DFT results

Task: estimate the r2SCAN meta-GGA result for a neutral N vacancy in UZr3N4 [P2/c] (N-rich).
Answer: energy of formation 3.79 eV

Task: estimate the r2SCAN meta-GGA result for the (01-12) surface of Rb2GeF6 (rubidium hexafluorogermanate) [#164].
Answer: surface energy γ 0.20 J m⁻²

Task: estimate the r2SCAN meta-GGA result for the (010) surface of potassium zinc scandium sulfide (KZnScS3) [#63].
Answer: surface energy γ 0.31 J m⁻²

Q: What does r2SCAN meta-GGA give for MnRh5Zn6 intermetallic [#71]?
A: The bulk modulus is 175 GPa.